PBE+D3 predicts that BaCaF2Cl2 (R3m) has a compression modulus of 46 GPa.

PET-OMAD-S (machine-learned potential) predicts that cubic SrHg (Pm-3m) (using the CaHg cell parameters) has a compression modulus of 62 GPa.